Formula; Symmetry; System; measured; Method; Theoretical minimum direct band gap [eV]
chalcopyrite silver aluminum selenide; -; at 1.5 GPa; AgAlSe2 (chalcopyrite, I-42d) at ambient pressure: band gap = 2.55 eV; HSE; 2.386
Mg3BiI3; Pm; -; -; r²SCAN; 1.499
MgZn2S2Se; I-4m2; +1.5% shear strain between [110] and [001]; -; GGA-PBEsol; 1.917
Cs6Te2SeS; P3; -; -; DD-PBE0; 3.614
Ba2HfS4; I4/mmm; -0.75% biaxial strain in the (001) plane; -; HISS+SOC; 2.123
BaSn2I6; R-3m; -; -; r²SCAN+rVV10; 2.139
TaRuBi; F-43m; -; -; DSH; 1.504
ZrPdSn; F-43m; -1% biaxial strain in the (111) plane; -; GW (G0W0@PBEsol); 1.486
BaO (barium oxide); P6_3/mmc; started as wurtzite; BaO (NaCl type, Fm-3m): smallest direct gap = 3.98 eV (single crystal, 2 K, direct gap at X point); GGA-PBEsol; 2.160
Cs2LiAlCl6; Fm-3m; at 0.5 GPa; -; WC; 3.796
Sr2LaTaSe6; R-3; on the lattice of Ba2LaTaSe6; -; optB86b-vdW; 0.797
Mg3ZnO4; P-6m2; +1.5% biaxial strain in the (0001) plane; -; DSH; 6.010